First-principles data

HgSr2F6 (Immm); DFT-r2SCAN; density: 5.82 g/cm³; energy above competing phases: 7 meV/atom; cohesive energy: 4.39 eV/atom
Nb6RhSb (Pm-3); DFT-PBE; formation energy: -0.20 eV per atom